First-principles data

Rb$_3$ScTh$_2$Te$_6$ [C2/m, #12] by r²SCAN+rVV10 -> resistivity times mean free path along worst axis 135 ×10⁻¹⁶ Ω m²